{"formula": "rhombohedral CdZn2In2O6", "sg": "R3m", "case": "+1.6% (11-20) biaxial strain, out-of-plane dimension fixed", "xc": "PBE", "effective mass of electrons [mₑ]": 0.11}
{"formula": "rhombohedral MgMnO3", "sg": "R-3", "xc": "PBEsol", "effective mass of electrons [mₑ]": 4.54}
{"formula": "monoclinic AlIn2Ga3N6", "sg": "Cm", "case": "ε_[100] = +1.5%, uniaxial", "xc": "WC", "effective mass of electrons [mₑ]": 0.12}
{"formula": "orthorhombic Nb2O5 (niobium pentoxide)", "sg": "Pbam", "case": "uniaxially strained by +1% along [010], zero transverse strain", "experiment": "Nb2O5 (α): electron mass 4 m_e (oxygen-deficient, n-type, Seebeck effect)", "xc": "r2SCAN", "remark": "doubtful: two programs disagree under PBEsol", "effective mass of electrons [mₑ]": 1.03}